Bi1 Cs1 Sn1 (11-20) (No. 186), 9.2-Å-thick slab by vdW-DF-C09 => electron affinity χ 2.86 eV
Pt6 Sb1 Zn1 (No. 225), neutral platinum vacancy defect (v$_{Pt}$), 32-atom simulation cell by r2SCAN+rVV10 => electronic density of states near the Fermi level (within about 0.4 eV) 0.501 states/eV per atom
EuZn11 (I41/amd), Au substituting for Zn (site 1 of 3), 1 in 22 by DFT-PBEsol => substitutional energy -0.60 eV
Ca2 Mg1 Rh2 (No. 127) by DFT-PBEsol => average volume per atom 20.7 A^3/atom
In7 Te10 (No. 155), lead dopant on an indium site (Pb$_{In}$) (site 1 of 3), substitution level 1/14 by DFT-PBEsol (remark: doubtful: the moment doesn't fit the electron count, so bands are partly filled on this k-mesh) => computed widest band gap in the vicinity of the Fermi level 0.330 eV, computed occupied-unoccupied gap 0.000 eV
CdSn3Te4 (P4/mmm), (110) surface, 12.4 Å film by DFT-PBEsol => surface formation energy 0.23 J m-2
As4 Ga4 In1 Sb1 (100) (No. 44), 8.3-Å-thick slab by mTASK => computed lowest direct band-gap energy E$_{dir}$ 1.491 eV
CrN (chromium(III) nitride) (No. 87) by DFT-r2SCAN => electronic density of states near the Fermi level (within about 0.2 eV) 0.781 states/eV per atom
B2 Fe4 Nb1 (100) (No. 65), 5.0-Å-thick slab by MACE-MPA-0 (machine-learned potential) => surface formation energy 2.68 J m-2
Pd1 Ta1 Zn2 (110) (No. 123), 6.1-Å-thick slab by DFT-PBEsol => surface formation energy 2.00 J m-2
Cs1 Se2 Tl1 (No. 140) by DFT (LDA) => average volume per atom 31.7 A^3/atom
Cs2 Pd1 S2 (No. 36) by PET-OMAD-S (machine-learned potential) => isotropic shear modulus μ (Hill approximation) 7.91 GPa, Young's modulus (Voigt–Reuss–Hill average) 21.95 GPa, isotropic Poisson ratio (VRH) 0.387, longitudinal sound speed in the polycrystalline material 2.925 km/s, polycrystalline shear wave velocity 1.256 km/s, Debye temperature from elastic constants 137.7 K